DFT results

Q: What does HSE06 + spin-orbit coupling give for electron carriers in BaScS2F (P4/mmm, #123)?
A: The Seebeck coefficient at 900 K (doping 1e+18 per cm³) is -571 μV/K, the Seebeck coefficient at 900 K (doping 1e+19 per cm³) is -374 μV/K, the Seebeck coefficient at 900 K (doping 1e+20 per cm³) is -190 μV/K and the Seebeck coefficient at 900 K (doping 1e+21 per cm³) is -63 μV/K.

Task: estimate the r2SCAN + spin-orbit coupling result for electron carriers in Ga4SnSb2Se (I-42m, #121) (remark: The undoped crystal's own electrons and holes change the coefficient by 10 μV/K or more up to 10¹⁸ per cm³ at 600 K and up to 10¹⁹ at 900 K, and the second set's often at heavier doping and lower temperature too. Those values hang on the gap, and on giving electrons and holes the same relaxation time. r2SCAN usually makes a gap too narrow. HSE06 gives these bands a gap of 0.59 eV).
Answer: Seebeck coefficient at 900 K (doping 1e+18 per cm³) -172 μV/K, Seebeck coefficient at 900 K (doping 1e+19 per cm³) -234 μV/K and Seebeck coefficient at 900 K (doping 1e+20 per cm³) -138 μV/K

Q: What does HSE06 + spin-orbit coupling give for electron carriers in gallium niobium oxide (GaNbO4) (Pnc2, #30)?
A: The Seebeck coefficient at 900 K (doping 1e+18 per cm³) is -872 μV/K, the Seebeck coefficient at 900 K (doping 1e+19 per cm³) is -674 μV/K, the Seebeck coefficient at 900 K (doping 1e+20 per cm³) is -476 μV/K and the Seebeck coefficient at 900 K (doping 1e+21 per cm³) is -277 μV/K.

Q: What does r2SCAN + spin-orbit coupling give for electrons in MgRuSn4 (I4/mcm) (remark: The undoped crystal's own electrons and holes change the coefficient by 10 μV/K or more up to 10²¹ per cm³ at 300 K, up to 10²¹ at 600 K and up to 10²¹ at 900 K, and the second set's often at heavier doping and lower temperature too. Those values hang on the overlap, and on giving electrons and holes the same relaxation time. HSE06 gives these bands no gap)?
A: The Seebeck coefficient at 900 K (doping 1e+18 per cm³) is -1 μV/K, the Seebeck coefficient at 900 K (doping 1e+19 per cm³) is -1 μV/K, the Seebeck coefficient at 900 K (doping 1e+20 per cm³) is -3 μV/K and the Seebeck coefficient at 900 K (doping 1e+21 per cm³) is -20 μV/K.

Task: estimate the HSE06 + spin-orbit coupling result for hole-type charge carriers in Sr6ScGa(BO3)6 (R-3, #148) (remark: The holes are so heavy that they may hop rather than move in bands, which the calculation assumes).
Answer: Seebeck coefficient at 900 K (doping 1e+18 per cm³) 876 μV/K, Seebeck coefficient at 900 K (doping 1e+19 per cm³) 677 μV/K, Seebeck coefficient at 900 K (doping 1e+20 per cm³) 479 μV/K and Seebeck coefficient at 900 K (doping 1e+21 per cm³) 279 μV/K

Task: estimate the HSE06 + spin-orbit coupling result for electrons in NaAuSe2 (P21/c).
Answer: Seebeck coefficient at 900 K (doping 1e+18 per cm³) -748 μV/K, Seebeck coefficient at 900 K (doping 1e+19 per cm³) -550 μV/K, Seebeck coefficient at 900 K (doping 1e+20 per cm³) -352 μV/K and Seebeck coefficient at 900 K (doping 1e+21 per cm³) -155 μV/K

Task: estimate the r2SCAN + spin-orbit coupling result for electrons in YIrSi3 (I4mm) (remark: The undoped crystal's own electrons and holes change the coefficient by 10 μV/K or more up to 10²¹ per cm³ at 300 K, up to 10²¹ at 600 K and up to 10²¹ at 900 K, and the second set's often at heavier doping and lower temperature too. Those values, of which some even have their sign reversed, hang on the overlap, and on giving electrons and holes the same relaxation time. HSE06 gives these bands no gap).
Answer: Seebeck coefficient at 900 K (doping 1e+18 per cm³) 4 μV/K, Seebeck coefficient at 900 K (doping 1e+19 per cm³) 4 μV/K, Seebeck coefficient at 900 K (doping 1e+20 per cm³) 4 μV/K and Seebeck coefficient at 900 K (doping 1e+21 per cm³) 3 μV/K

Task: estimate the r2SCAN + spin-orbit coupling result for hole-type charge carriers in strontium chromium nitride (Sr3CrN3) (P63/m, #176) (remark: The undoped crystal's own electrons and holes change the coefficient by 10 μV/K or more up to 10²⁰ per cm³ at 300 K, up to 10²¹ at 600 K and up to 10²¹ at 900 K, and the second set's often at heavier doping and lower temperature too. Those values, of which some even have their sign reversed, hang on the overlap, and on giving electrons and holes the same relaxation time. r2SCAN can close a real gap. HSE06 gives these bands no gap).
Answer: Seebeck coefficient at 900 K (doping 1e+18 per cm³) -8 μV/K, Seebeck coefficient at 900 K (doping 1e+19 per cm³) -8 μV/K, Seebeck coefficient at 900 K (doping 1e+20 per cm³) -9 μV/K and Seebeck coefficient at 900 K (doping 1e+21 per cm³) -15 μV/K

Task: estimate the r2SCAN + spin-orbit coupling result for hole-type charge carriers in YScGe2O7 (C2, #5).
Answer: Seebeck coefficient at 900 K (doping 1e+18 per cm³) 819 μV/K, Seebeck coefficient at 900 K (doping 1e+19 per cm³) 621 μV/K, Seebeck coefficient at 900 K (doping 1e+20 per cm³) 423 μV/K and Seebeck coefficient at 900 K (doping 1e+21 per cm³) 230 μV/K

Q: What does r2SCAN + spin-orbit coupling give for hole-type charge carriers in B20 RhGe (remark: The undoped crystal's own electrons and holes change the coefficient by 10 μV/K or more up to 10²¹ per cm³ at 300 K, up to 10²¹ at 600 K and up to 10²¹ at 900 K, and the second set's often at heavier doping and lower temperature too. Those values hang on the overlap, and on giving electrons and holes the same relaxation time. HSE06 gives these bands no gap)?
A: The Seebeck coefficient at 900 K (doping 1e+18 per cm³) is 19 μV/K, the Seebeck coefficient at 900 K (doping 1e+19 per cm³) is 20 μV/K, the Seebeck coefficient at 900 K (doping 1e+20 per cm³) is 23 μV/K and the Seebeck coefficient at 900 K (doping 1e+21 per cm³) is 46 μV/K.

Q: What does HSE06 + spin-orbit coupling give for hole-type charge carriers in barium strontium telluride (Ba4SrTe5) (R-3m, #166)?
A: The Seebeck coefficient at 900 K (doping 1e+18 per cm³) is 612 μV/K, the Seebeck coefficient at 900 K (doping 1e+19 per cm³) is 415 μV/K, the Seebeck coefficient at 900 K (doping 1e+20 per cm³) is 225 μV/K and the Seebeck coefficient at 900 K (doping 1e+21 per cm³) is 102 μV/K.

Task: estimate the r2SCAN + spin-orbit coupling result for hole-type charge carriers in magnesium tin oxide (Mg3Sn2O7) (Cmc21, #36) (remark: The holes are so heavy that they may hop rather than move in bands, which the calculation assumes).
Answer: Seebeck coefficient at 900 K (doping 1e+18 per cm³) 897 μV/K, Seebeck coefficient at 900 K (doping 1e+19 per cm³) 698 μV/K, Seebeck coefficient at 900 K (doping 1e+20 per cm³) 500 μV/K and Seebeck coefficient at 900 K (doping 1e+21 per cm³) 302 μV/K

Task: estimate the HSE06 + spin-orbit coupling result for electrons in Al2GeO4F2 (Pnma).
Answer: Seebeck coefficient at 900 K (doping 1e+18 per cm³) -533 μV/K, Seebeck coefficient at 900 K (doping 1e+19 per cm³) -336 μV/K and Seebeck coefficient at 900 K (doping 1e+20 per cm³) -155 μV/K

Q: What does r2SCAN + spin-orbit coupling give for electrons in Cd2OTe (I-42d) (remark: The undoped crystal's own electrons and holes change the coefficient by 10 μV/K or more up to 10¹⁸ per cm³ at 300 K, up to 10¹⁹ at 600 K and up to 10¹⁹ at 900 K, and the second set's often at heavier doping and lower temperature too. Those values hang on the gap, and on giving electrons and holes the same relaxation time. r2SCAN usually makes a gap too narrow. HSE06 gives these bands a gap of 0.41 eV)?
A: The Seebeck coefficient at 900 K (doping 1e+18 per cm³) is -70 μV/K and the Seebeck coefficient at 900 K (doping 1e+19 per cm³) is -76 μV/K.

Task: estimate the r2SCAN + spin-orbit coupling result for holes in LiNO3·3H2O (Cmcm) (remark: The holes are so heavy that they may hop rather than move in bands, which the calculation assumes).
Answer: Seebeck coefficient at 900 K (doping 1e+18 per cm³) 831 μV/K, Seebeck coefficient at 900 K (doping 1e+19 per cm³) 633 μV/K, Seebeck coefficient at 900 K (doping 1e+20 per cm³) 435 μV/K and Seebeck coefficient at 900 K (doping 1e+21 per cm³) 234 μV/K

Task: estimate the HSE06 + spin-orbit coupling result for electron carriers in CsHSO4 (P21/c, #14).
Answer: Seebeck coefficient at 900 K (doping 1e+18 per cm³) -544 μV/K, Seebeck coefficient at 900 K (doping 1e+19 per cm³) -348 μV/K and Seebeck coefficient at 900 K (doping 1e+20 per cm³) -164 μV/K

Task: estimate the HSE06 + spin-orbit coupling result for electrons in Cs2SnSe3 (C2/m).
Answer: Seebeck coefficient at 900 K (doping 1e+18 per cm³) -693 μV/K, Seebeck coefficient at 900 K (doping 1e+19 per cm³) -495 μV/K, Seebeck coefficient at 900 K (doping 1e+20 per cm³) -301 μV/K and Seebeck coefficient at 900 K (doping 1e+21 per cm³) -125 μV/K

Task: estimate the r2SCAN + spin-orbit coupling result for electron carriers in W3Te2Se4 (P-6m2, #187) (remark: The undoped crystal's own electrons and holes change the coefficient by 10 μV/K or more up to 10¹⁸ per cm³ at 600 K and up to 10¹⁹ at 900 K, and the second set's often at heavier doping and lower temperature too. Those values hang on the gap, and on giving electrons and holes the same relaxation time. r2SCAN usually makes a gap too narrow. HSE06 gives these bands a gap of 0.77 eV).
Answer: Seebeck coefficient at 900 K (doping 1e+18 per cm³) -252 μV/K, Seebeck coefficient at 900 K (doping 1e+19 per cm³) -387 μV/K, Seebeck coefficient at 900 K (doping 1e+20 per cm³) -274 μV/K and Seebeck coefficient at 900 K (doping 1e+21 per cm³) -113 μV/K

Q: What does r2SCAN + spin-orbit coupling give for electron carriers in cadmium beryllium telluride (Cd3BeTe4) (P-43m, #215)?
A: The Seebeck coefficient at 900 K (doping 1e+18 per cm³) is -387 μV/K, the Seebeck coefficient at 900 K (doping 1e+19 per cm³) is -203 μV/K and the Seebeck coefficient at 900 K (doping 1e+20 per cm³) is -100 μV/K.

Task: estimate the HSE06 + spin-orbit coupling result for electrons in MgGe2Se3 (Immm).
Answer: Seebeck coefficient at 900 K (doping 1e+18 per cm³) -590 μV/K, Seebeck coefficient at 900 K (doping 1e+19 per cm³) -473 μV/K, Seebeck coefficient at 900 K (doping 1e+20 per cm³) -284 μV/K and Seebeck coefficient at 900 K (doping 1e+21 per cm³) -126 μV/K

Q: What does r2SCAN + spin-orbit coupling give for electron carriers in barium zirconium titanium oxide (Ba2ZrTiO6) (Fm-3m, #225)?
A: The Seebeck coefficient at 900 K (doping 1e+18 per cm³) is -767 μV/K, the Seebeck coefficient at 900 K (doping 1e+19 per cm³) is -569 μV/K, the Seebeck coefficient at 900 K (doping 1e+20 per cm³) is -371 μV/K and the Seebeck coefficient at 900 K (doping 1e+21 per cm³) is -180 μV/K.

Task: estimate the r2SCAN + spin-orbit coupling result for holes in BiMg2AlO6 (R3).
Answer: Seebeck coefficient at 900 K (doping 1e+18 per cm³) 885 μV/K, Seebeck coefficient at 900 K (doping 1e+19 per cm³) 687 μV/K, Seebeck coefficient at 900 K (doping 1e+20 per cm³) 489 μV/K and Seebeck coefficient at 900 K (doping 1e+21 per cm³) 291 μV/K

Task: estimate the r2SCAN + spin-orbit coupling result for electrons in Ba2PCl (R-3m).
Answer: Seebeck coefficient at 900 K (doping 1e+18 per cm³) -651 μV/K, Seebeck coefficient at 900 K (doping 1e+19 per cm³) -456 μV/K, Seebeck coefficient at 900 K (doping 1e+20 per cm³) -263 μV/K and Seebeck coefficient at 900 K (doping 1e+21 per cm³) -100 μV/K

Q: What does HSE06 + spin-orbit coupling give for electron carriers in cesium rhenium fluoride (CsReF8) (P4/nmm, #129) (remark: The electrons are so heavy that they may hop rather than move in bands, which the calculation assumes)?
A: The Seebeck coefficient at 900 K (doping 1e+18 per cm³) is -812 μV/K, the Seebeck coefficient at 900 K (doping 1e+19 per cm³) is -614 μV/K, the Seebeck coefficient at 900 K (doping 1e+20 per cm³) is -415 μV/K and the Seebeck coefficient at 900 K (doping 1e+21 per cm³) is -210 μV/K.

Task: estimate the r2SCAN + spin-orbit coupling result for electron carriers in lanthanum niobium oxide (La3NbO7) (Pnma, #62).
Answer: Seebeck coefficient at 900 K (doping 1e+18 per cm³) -762 μV/K, Seebeck coefficient at 900 K (doping 1e+19 per cm³) -564 μV/K, Seebeck coefficient at 900 K (doping 1e+20 per cm³) -366 μV/K and Seebeck coefficient at 900 K (doping 1e+21 per cm³) -172 μV/K

Task: estimate the r2SCAN + spin-orbit coupling result for electron carriers in Hg4Se3S (Pmn21, #31) (remark: The undoped crystal's own electrons and holes change the coefficient by 10 μV/K or more up to 10¹⁸ per cm³ at 300 K, up to 10¹⁹ at 600 K and up to 10¹⁹ at 900 K, and the second set's often at heavier doping and lower temperature too. Those values hang on the gap, and on giving electrons and holes the same relaxation time. r2SCAN usually makes a gap too narrow. HSE06 gives these bands a gap of 0.01 eV).
Answer: Seebeck coefficient at 900 K (doping 1e+18 per cm³) -65 μV/K, Seebeck coefficient at 900 K (doping 1e+19 per cm³) -77 μV/K and Seebeck coefficient at 900 K (doping 1e+20 per cm³) -61 μV/K

Task: estimate the r2SCAN + spin-orbit coupling result for electron carriers in rubidium zinc phosphide (RbZn4P3) (P4/mmm, #123) (remark: The undoped crystal's own electrons and holes change the coefficient by 10 μV/K or more up to 10¹⁸ per cm³ at 600 K and up to 10¹⁹ at 900 K, and the second set's often at heavier doping and lower temperature too. Those values hang on the gap, and on giving electrons and holes the same relaxation time. r2SCAN usually makes a gap too narrow. HSE06 gives these bands a gap of 0.96 eV).
Answer: Seebeck coefficient at 900 K (doping 1e+18 per cm³) -145 μV/K, Seebeck coefficient at 900 K (doping 1e+19 per cm³) -221 μV/K and Seebeck coefficient at 900 K (doping 1e+20 per cm³) -123 μV/K

Task: estimate the r2SCAN + spin-orbit coupling result for electron carriers in double perovskite Ca3TeO6.
Answer: Seebeck coefficient at 900 K (doping 1e+18 per cm³) -646 μV/K, Seebeck coefficient at 900 K (doping 1e+19 per cm³) -449 μV/K, Seebeck coefficient at 900 K (doping 1e+20 per cm³) -264 μV/K and Seebeck coefficient at 900 K (doping 1e+21 per cm³) -126 μV/K

Q: What does HSE06 + spin-orbit coupling give for electron carriers in barium gold scandium selenide (BaAuScSe3) (P21/m, #11)?
A: The Seebeck coefficient at 900 K (doping 1e+18 per cm³) is -466 μV/K, the Seebeck coefficient at 900 K (doping 1e+19 per cm³) is -384 μV/K, the Seebeck coefficient at 900 K (doping 1e+20 per cm³) is -190 μV/K and the Seebeck coefficient at 900 K (doping 1e+21 per cm³) is -52 μV/K.

Q: What does HSE06 + spin-orbit coupling give for electron carriers in PdSO3 (P21/m, #11)?
A: The Seebeck coefficient at 900 K (doping 1e+18 per cm³) is -650 μV/K, the Seebeck coefficient at 900 K (doping 1e+19 per cm³) is -452 μV/K, the Seebeck coefficient at 900 K (doping 1e+20 per cm³) is -256 μV/K and the Seebeck coefficient at 900 K (doping 1e+21 per cm³) is -95 μV/K.

Task: estimate the r2SCAN + spin-orbit coupling result for hole-type charge carriers in Li3Ga(BO3)2 (P-1, #2) (remark: The holes are so heavy that they may hop rather than move in bands, which the calculation assumes).
Answer: Seebeck coefficient at 900 K (doping 1e+18 per cm³) 811 μV/K, Seebeck coefficient at 900 K (doping 1e+19 per cm³) 612 μV/K, Seebeck coefficient at 900 K (doping 1e+20 per cm³) 414 μV/K and Seebeck coefficient at 900 K (doping 1e+21 per cm³) 214 μV/K

Q: What does r2SCAN + spin-orbit coupling give for holes in PtAs2 (Pa-3) (remark: The undoped crystal's own electrons and holes change the coefficient by 10 μV/K or more up to 10¹⁹ per cm³ at 600 K and up to 10¹⁹ at 900 K, and the second set's often at heavier doping and lower temperature too. Those values hang on the gap, and on giving electrons and holes the same relaxation time. r2SCAN usually makes a gap too narrow. HSE06 gives these bands a gap of 0.64 eV)?
A: The Seebeck coefficient at 900 K (doping 1e+18 per cm³) is 22 μV/K, the Seebeck coefficient at 900 K (doping 1e+19 per cm³) is 190 μV/K, the Seebeck coefficient at 900 K (doping 1e+20 per cm³) is 282 μV/K and the Seebeck coefficient at 900 K (doping 1e+21 per cm³) is 122 μV/K.